We ran HSEsol on a N(C) center (site 4 of 8) in Nb3Si5C8 (space group P3m1, No. 156) (4.17% N) (remark: doubtful: the cell isn't fully relaxed) and found that its DOS near E_F (about ±0.4 eV) is 0.275 states/eV per atom.
We ran DFT (LDA) on a Ge(S) center (site 2 of 3) in TiS3 (titanium trisulfide) (space group P2_1/m, No. 11) (1 in 24) (remark: doubtful: it includes the strain energy of another functional's geometry) and found that its ΔE_sub is 1.8 eV.
We ran HISS on ZrMnGe2(100) surface (space group P4/nmm, No. 129) (11.2 Å film) (remark: doubtful) and found that its spin polarization around the Fermi energy is -13.98 %.
We ran r2SCAN+rVV10 on a N(S) center in ordered KLiS0.5Se0.5 (space group P4mm, No. 99) (1 in 4) (remark: doubtful: it includes the strain energy of another functional's geometry) and found that its ΔE_sub is 5.3 eV.